DFT results

According to DD-r2SCAN, substitutional Zn (Zn_Si) in diamond cubic Si (lowest formation energy configuration for each q) has a principal value of the isotropic elastic dipole tensor, P, for q = -2 and EF = E_VBM (positive = expansive) of 0.8 eV.